DFT results

With GGA-PBEsol, we obtain for monoclinic Ba2MgAgAl4 (space group C2/m, #12) (uniaxial [010] strain of -0.8%) a cell volume per atom of 27.3 Å^3/atom. With r2SCAN meta-GGA, we obtain for rhombohedral In3GaAl3Sb7 (space group R3m, #160) a cell volume per atom of 31.8 Å^3/atom.